Calculated properties

Calculations on MoCoPt14 [P4/mmm] with r2SCAN yield a D(E) averaged from about 0.4 eV below to about 0.4 eV above E_F of 1.043 states/eV per atom, a DOS spin polarization near E_F of -2.36 % and a maximum spin magnetic moment on a single atom of 2.345 μ_B. With PBEsol, we obtain for a Pd substitutional on Ni in Rh2PtNi intermetallic [No. 123] (1 in 8) a D(E) averaged from about 0.4 eV below to about 0.4 eV above E_F of 1.459 states/eV per atom, a DOS spin polarization near E_F of -16.30 %, a net spin magnetisation per cell of 13.34 μ_B and a maximum spin magnetic moment on a single atom of 0.851 μ_B. Calculations on Pt substituting for Fe in D019 Fe3Ga [P63/mmc] (8.33% Pt) with PBEsol yield a D(E) averaged from about 0.4 eV below to about 0.4 eV above E_F of 0.755 states/eV per atom, a DOS spin polarization near E_F of -20.50 %, a net spin magnetisation per cell of 24.56 μ_B and a maximum spin magnetic moment on a single atom of 2.334 μ_B. With HSE06+D3(BJ), we obtain for Bi substituting for Mo in W2TiMoS8 [P3m1] (1 in 4) a D(E) averaged from about 0.4 eV below to about 0.4 eV above E_F of 0.167 states/eV per atom.